First-principles data

ensemble Monte Carlo (on r2SCAN's valleys corrected by HSE06, with an input set by hand) predicts that tetragonal AgInS$_2$ (bands: hse06, direction: fastest, kelvin: 300, field: 100, length: 50, height: 0.6) (remark: with an input chosen by hand) has a Monte Carlo electron mobility along the field of 940 cm²/(V s). ensemble Monte Carlo (on r2SCAN's valleys corrected by HSE06) gives γ′-GaSe [R-3m] (bands: hse06, direction: fastest, kelvin: 300, field: 100, length: 50) a Monte Carlo electron mobility along the field of 910 cm²/(V s).